C10H10Cl4N6Zn (Cmc21) by r2SCAN+rVV10 shifted to the HSE06 gap -> n_a(589 nm) 1.89, refractive index for 589 nm light polarised parallel to the b-axis 1.77, n (E ∥ c, λ = 589 nm) 1.61
Cs2BaPa2O7 (I4/mmm) by r2SCAN shifted to the HSE06 gap + spin-orbit coupling -> n_⊥c (λ = 589 nm) 1.90, n (E ∥ c, λ = 589 nm) 1.95
C16H36Ag2N4O5 (C2) by r2SCAN+rVV10 shifted to the HSE06 gap -> refractive index at 589 nm at 8° to the c axis 1.59, refractive index for 589 nm light polarised parallel to the b-axis 1.64, refractive index at 589 nm nearly parallel to a* 1.65
NaZnInCl6 (P-31c) by r2SCAN+rVV10 shifted to the HSE06 gap -> n_⊥c (λ = 589 nm) 1.83, n (E ∥ c, λ = 589 nm) 1.80
Hf2ON2 (C2/m) by r2SCAN shifted to the HSE06 gap -> refractive index at 589 nm at 41° to the c axis 2.39, refractive index for 589 nm light polarised at an angle of 16° to the a-axis 2.55, refractive index for 589 nm light polarised parallel to the b-axis 2.95
Rb2GaBS4 (Fddd) by r2SCAN+rVV10 shifted to the HSE06 gap -> n_a(589 nm) 2.13, refractive index for 589 nm light polarised parallel to the b-axis 1.95, n (E ∥ c, λ = 589 nm) 1.96
Tl4HgI6 (P4/mnc) by r2SCAN+rVV10 shifted to the HSE06 gap -> n_⊥c (λ = 589 nm) 2.75, n (E ∥ c, λ = 589 nm) 2.93
C18H20O (P-1) by r2SCAN+rVV10 shifted to the HSE06 gap -> refractive index for 589 nm light polarised at an angle of 21° to the a-axis 1.73, refractive index at 589 nm at 33° to the c axis 1.85, refractive index at 589 nm for light polarized at 27° to b 1.89
C11H8BrNO3 (P-1) by r2SCAN+rVV10 shifted to the HSE06 gap -> refractive index for 589 nm light polarised at an angle of 42° to the a-axis 1.56, refractive index at 589 nm at 38° to the c axis 1.82, refractive index at 589 nm for light polarized at 9° to b 2.84
TaNbO5 (Cc) by r2SCAN shifted to the HSE06 gap -> n (E ∥ c, λ = 589 nm) 2.14, refractive index for 589 nm light polarised parallel to the b-axis 2.24, refractive index at 589 nm normal to the bc plane 2.35
MgFeVMo3O14 (P21) by r2SCAN+U shifted to the HSE06 gap -> refractive index for 589 nm light polarised at an angle of 46° to the a-axis 2.02, refractive index for 589 nm light polarised parallel to the b-axis 2.09, refractive index at 589 nm at 24° to the c axis 2.11
CsBiSnI6 (P312) by r2SCAN+rVV10 shifted to the HSE06 gap -> n_⊥c (λ = 589 nm) 2.44, n (E ∥ c, λ = 589 nm) 2.40
Co2(SO4)3 (Pbcn) by r2SCAN+U shifted to the HSE06 gap -> n_a(589 nm) 2.04, refractive index for 589 nm light polarised parallel to the b-axis 2.32, n (E ∥ c, λ = 589 nm) 2.17
NiAu2GeO4 (P2/m) by r2SCAN+U shifted to the HSE06 gap -> index of refraction at 589 nm for light polarized perpendicular to the ab-plane 2.46, n_a(589 nm) 3.07, refractive index for 589 nm light polarised parallel to the b-axis 3.09
NaCaBi (P-62m) by r2SCAN+rVV10 shifted to the HSE06 gap -> n_⊥c (λ = 589 nm) 4.91, n (E ∥ c, λ = 589 nm) 3.90
RbAg2VS4 (Ama2) by r2SCAN+rVV10 shifted to the HSE06 gap -> n_a(589 nm) 2.89, refractive index for 589 nm light polarised parallel to the b-axis 3.05, n (E ∥ c, λ = 589 nm) 3.00